Computed values

## Ge1 Si3 Ta1 V1 (#99)
DFT-PBEsol results
density of states within about 0.4 eV of the Fermi level: 0.357 states/eV per atom

## La1 O8 Sc1 Ta2 (#8), neutral copper interstitial, 24-atom cell, from the pure elements
DFT-PBE results
formation energy: 3.06 eV